Task: estimate the MACE-MPA-0 (machine-learned potential) result for VTiO4 (P-421m) (+3% equibiaxial strain in (100), other strain components zero).
Answer: energy relative to the unstrained cell 23.52 meV/atom and mean in-plane stress, positive in tension 8.974 GPa